| Crystal | Case | Theory | Remark | Result |
|---|---|---|---|---|
| OH- and NH-terminated β-Si3N4(0001) (6.0 OH/nm², 6.0 NH/nm²) | MoCl5 adsorbed on a full inhibitor layer of (dimethylamino)trimethylsilane (bound by SiMe3(NMe2) + H* → SiC3H9* + C2H7N; 2.0 per nm²), 1.50 nm² surface unit cell, gas-phase pressure of 10 Pa | transition-state theory on r²SCAN+rVV10 | not checked against measurements; the slab has a lower form; with estimated vibrations | lg θeq for molecular adsorption at 400 °C, with no reactions considered -10.2 |
| amorphous HfO2 with 6.7 OH per 100 Å² of surface | methoxo(methyl)bis(methylcyclopentadienyl)hafnium adsorbed on a full inhibitor layer of butanethiol (bound by BuSH + OH* → C4H9S* + H2O; 3.3 per nm²), less one molecule per cell,, 1.19 nm² surface unit cell, gas-phase pressure of 10 Pa | transition-state theory on HSE06-D3(BJ)//r²SCAN+rVV10 | not checked against measurements; one patch of a glass that a learned potential made; with estimated vibrations | lg θeq for molecular adsorption at 250 °C, with no reactions considered -6.1 |
| amorphous Al2O3 with 7.2 OH per nm² | tetrakis(dimethylamido)molybdenum adsorbed on a full inhibitor layer of bis(dimethylamino)dimethylsilane (bound by SiMe2(NMe2)2 + H* → SiC4H12N* + C2H7N; 1.8 per nm²), less one molecule per cell,, 1.11 nm² cell, gas at 10 Pa | transition-state theory on HSE06-D3(BJ)//r²SCAN+rVV10 | not checked against measurements; its electronic state is in doubt; one patch of a glass that a learned potential made; the slab has a lower form; with estimated vibrations | lg θeq for molecular adsorption at 250 °C, with no reactions considered -6.1 |
| bare W(110) slab | tetrakis(dimethylamido)molybdenum adsorbed on a full inhibitor layer of aniline (bound by aniline → C6H6N* + ½ H2; 2.0 per nm²), less one molecule per cell,, 1.48 nm² surface unit cell, gas-phase pressure of 10 Pa | transition-state theory on optB88-vdW//r²SCAN+rVV10 | not checked against measurements; with estimated vibrations | lg θeq for molecular adsorption at 250 °C, with no reactions considered 0.0 |
| bare Cu(111) slab | (cyclopentadienyl)tris(dimethylamido)hafnium adsorbed on a full inhibitor layer of benzenethiol (bound by PhSH → C6H5S* + ½ H2; 5.4 per nm²), 1.48 nm² surface unit cell, gas-phase pressure of 10 Pa | transition-state theory on optB88-vdW//r²SCAN+rVV10 | not checked against measurements; with estimated vibrations | lg θeq for molecular adsorption at 250 °C, with no reactions considered -7.5 |
| native oxide of molybdenum, modeled as amorphous MoO3 with 4.1 OH per nm² | aniline adsorbed, 1.46 nm² surface unit cell, gas-phase pressure of 10 Pa | transition-state theory on optB88-vdW//r²SCAN+rVV10 | not checked against measurements; an electron probably moves on adsorption; one patch of a glass that a learned potential made; the adsorbed molecule is an ion | lg θeq for molecular adsorption at 250 °C, with no reactions considered -2.4 |
| bare Mo(110) slab | H2O adsorbed on a full inhibitor layer of bis(dimethylamino)dimethylsilane (bound by SiMe2(NMe2)2 → SiC6H17N2* + ½ H2; 2.0 per nm²), 1.54 nm² surface unit cell, gas-phase pressure of 10 Pa | transition-state theory on rev-vdW-DF2//r²SCAN+rVV10 | r2SCAN+rVV10 missed its lab check on layers' densities and losses; includes a rearrangement of the surface | lg θeq for molecular adsorption at 250 °C, with no reactions considered -10.9 |
| amorphous SiO2 with 4.1 OH per 100 Å² of surface | TiCl4 adsorbed on a full inhibitor layer of bis(dimethylamino)dimethylsilane (bound by SiMe2(NMe2)2 + H* → SiC4H12N* + C2H7N; 2.1 per nm²), less one molecule per cell,, 1.45 nm² surface unit cell, gas-phase pressure of 10 Pa | transition-state theory on rev-vdW-DF2//r²SCAN+rVV10 | not checked against measurements; one patch of a glass that a learned potential made; the reference layer relaxed to a lower form; the slab has a lower form; with estimated vibrations | lg θeq for molecular adsorption at 250 °C, with no reactions considered -10.1 |
| bare C54-TiSi2(001) | tricarbonyl(2,3-dimethylbutadiene)ruthenium adsorbed, 1.57 nm² cell, gas at 10 Pa | transition-state theory on rev-vdW-DF2//r²SCAN+rVV10 | not checked against measurements; the slab has a lower form | lg θeq for molecular adsorption at 250 °C, with no reactions considered 0.0 |
| TiN(111), with a full layer of O in the places of the next N, and H on one O in three | dicarbonyl(methylcyclopentadienyl)(nitrosyl)molybdenum adsorbed, 0.93 nm² cell, gas at 10 Pa | transition-state theory on r²SCAN+rVV10 | not checked against measurements | lg θeq for molecular adsorption at 250 °C, with no reactions considered -6.1 |
| bare Co(0001) | bis(ethylcyclopentadienyl)ruthenium adsorbed on a full inhibitor layer of ethanol (bound by EtOH → C2H5O* + ½ H2; 5.4 per nm²), less one molecule per cell,, 1.47 nm² cell, gas at 10 Pa | transition-state theory on rev-vdW-DF2//r²SCAN+rVV10 | not checked against measurements; the reference layer relaxed to a lower form; with estimated vibrations | lg θeq for molecular adsorption at 250 °C, with no reactions considered -10.6 |
| disordered RuO2 on Ru(0001) with an OH density of 3.8 nm⁻² (ruthenium native-oxide model) | tricarbonyl(trimethylenemethane)ruthenium adsorbed on a full inhibitor layer of acetic acid (bound by AcOH + OH* → C2H3O2* + H2O; 3.8 per nm²), 1.57 nm² surface unit cell, gas-phase pressure of 10 Pa | transition-state theory on rev-vdW-DF2//r²SCAN+rVV10 | not checked against measurements; its electronic state is in doubt; one patch of a glass that a learned potential made; with estimated vibrations | lg θeq for molecular adsorption at 250 °C, with no reactions considered -7.4 |
| amorphous InGaZnO4 with 6.9 OH per 100 Å² of surface | butanethiol adsorbed, 1.16 nm² surface unit cell, gas-phase pressure of 10 Pa | transition-state theory on rev-vdW-DF2//r²SCAN+rVV10 | not checked against measurements; one patch of a glass that a learned potential made; the slab has a lower form | lg θeq for molecular adsorption at 250 °C, with no reactions considered -6.6 |
| amorphous Ta2O5 with 4.7 OH per 100 Å² of surface | H2O adsorbed on a full inhibitor layer of trimethoxy(propyl)silane (bound by Si(nPr)(OMe)3 + H* → SiC5H13O2* + CH4O; 1.6 per nm²), 1.27 nm² surface unit cell, gas-phase pressure of 10 Pa | transition-state theory on ωB97M-V//r²SCAN+rVV10 | r2SCAN+rVV10 missed its lab check on layers' densities and losses; one patch of a glass that a learned potential made; the slab has a lower form | lg θeq for molecular adsorption at 250 °C, with no reactions considered -7.0 |
| bare Ru(0001) slab | HfCl4 adsorbed on a full inhibitor layer of benzaldehyde (bound by benzaldehyde → C7H5O* + ½ H2; 2.5 per nm²), 1.57 nm² surface unit cell, gas-phase pressure of 10 Pa | transition-state theory on r²SCAN+rVV10 | not checked against measurements; the inhibitors move aside, over an unknown barrier; with estimated vibrations | lg θeq for molecular adsorption at 250 °C, with no reactions considered -1.5 |
| hydroxylated m-ZrO2(-111) slab carrying 4.5 bridging OH per nm² | bis(dimethylamino)dimethylsilane adsorbed, 1.33 nm² surface unit cell, gas-phase pressure of 10 Pa | transition-state theory on r²SCAN+rVV10 | not checked against measurements; includes a rearrangement of the surface | lg θeq for molecular adsorption at 250 °C, with no reactions considered -2.9 |